- disilicon dinitride oxide (Si$_2$N$_2$O) (Cmc2$_1$), (O$_{\mathrm{N}}$ + F$_{\mathrm{O}}$) complex, charge 0, atom: F with 1 Si at 1.64 Å, part of the defect: HSE06 ΔSCF on r2SCAN geometries (remark: such values missed their lab check, which had only other elements) F 1s core-level shift with respect to F_O in the +1 charge state -3.76 eV
- β-Si$_3$N$_4$(0001) terminated with 6.0 NH$_2$ and 6.0 NH groups per nm², reaction N-SiH(NMe2)2* + H → N-SiH(NMe2)(NMeCH2)* + H2 (hydrogen abstraction by a radical; following N-H* + SiH(NMe2)3 → N-SiH(NMe2)2* + HNMe2; the grafted Si is bonded to one NH of the surface), 1.50 nm² simulation cell: r2SCAN+rVV10 (remark: not checked against measurements) E$_a$ from the adsorbed state 0.00 eV, transition state energy with respect to the isolated reactants -0.11 eV, activation energy of the reverse reaction starting from the adsorbed products 0.54 eV, overall energy barrier including desorption (largest rise from any state to a later one) 0.03 eV
- thermal ALD of Ni2Si on Ni-terminated δ-Ni2Si(100) (axes b < a < c) from NiCp(NO), then Si3H8, doses: 10 Pa for 2 s then 100 Pa for 10 s, with 5 s purges: a mean-field microkinetic model on RPBE//rev-vdW-DF2 (worse than guessing on published processes) (remark: this model missed its lab check; the precursor already loosens a ligand as it lands; the model has no sink for the precursor's carbon, so any that stays limits growth; saturation is unsure, as dense layers rebuild the surface; no growth of Ni2Si, with solid C favoured; that may be false, as this functional puts deposition too far uphill; not yet steady) net GPC (Ni, 400 °C) 0.00 atoms/nm², net GPC (Si, 400 °C) 0.00 atoms/nm²
- fcc Cu(001) / bcc Mo(001) junction, stack order bottom → top, 8:5 coincidence-lattice match, strained by at most 0.8%, twist angle 18° between consecutive crystals' close-packed rows: r²SCAN (remark: an idealized interface) net Bader charge of the lower Cu normalized to interface area -3.4 e/nm², upper molybdenum net Bader charge per unit area 3.4 e/nm²